DFT results

Crystal  Symmetry  Method  Cell volume per atom [Å³ per atom]
rhombohedral Li2Rh3  R-3m, #166  MACE-MPA-0 (machine-learned potential)  14.6